Computed values

| Compound | Space group | Case | Functional | Remark | Surface energy [J/m2] |
|---|---|---|---|---|---|
| Sc2InN3 | P-3m1 | (10-10) surface, t_film = 14.0 Å | GGA-PBEsol | - | 2.92 |
| eta-AuSn4 | Ccce | (0 0 1) surface, t_film = 10.0 Å | DFT-LDA | doubtful: it includes the strain energy of another functional's geometry | 0.66 |
| cassiterite (SnO2) | - | (1 0 1) surface, t_film = 10.8 Å | r2SCAN+D3(BJ) | - | 1.92 |
| SrNi2Ge2 | I4/mmm | (1 0 0) surface, t_film = 8.4 Å | GGA-PBE | - | 0.97 |
| ε-FeSi | P2_13 | (0 0 1) surface, t_film = 8.8 Å | GGA-PBEsol | doubtful | 2.73 |
| rocksalt TiN | - | (0 0 1) surface, t_film = 12.7 Å | MEAM (force field) | - | 1.77 |
| ZrSi2-type HfGe2 | - | (0 0 1) surface, t_film = 7.4 Å | GGA-PBE | doubtful: it includes the strain energy of another functional's geometry | 1.06 |
| TiTaSi4 | Amm2 | (0 1 0) surface, t_film = 5.3 Å | GGA-PBE | - | 1.90 |
| LaRhGe3 | I4mm | (1 0 0) surface, t_film = 4.4 Å | r2SCAN+rVV10 | doubtful: it includes the strain energy of another functional's geometry | 1.25 |
| B2 ScRh | Pm-3m | (1 1 0) surface, t_film = 11.3 Å | r2SCAN meta-GGA | - | 1.74 |
| Mg2SnSiN4 | I-4 | (1 0 0) surface, t_film = 7.1 Å | GGA-PBE | - | 2.76 |
| CdHg2Zn3Se6 | Cm | (0 1 0) surface, t_film = 12.7 Å | PBE+D3(BJ)+U | doubtful: it includes the strain energy of another functional's geometry | 0.36 |